Calculated properties

Stillinger-Weber (force field) predicts that rhombohedral Hg<sub>2</sub>Zn<sub>2</sub>SSe<sub>3</sub> in R3m (remark: without LO-TO splitting) has a highest phonon wavenumber at q = 0 (without LO–TO splitting) of 418 cm^-1.
HISS predicts that LuCu4In in F-43m (+3.6% biaxial strain in the (001) plane) (remark: without LO-TO splitting) has a highest phonon wavenumber at q = 0 (without LO–TO splitting) of 248 cm^-1.